DFT results

* Pt2Cu3Al2 (space group R3m): PBEsol mean density of states in a window of roughly ±0.4 eV centred on E_F 0.422 states/eV per atom
* Sn2AlY (space group P4/mmm), neutral yttrium antisite on the aluminum site, supercell of 32 atoms: HSE06 mean density of states in a window of roughly ±0.4 eV centred on E_F 0.397 states/eV per atom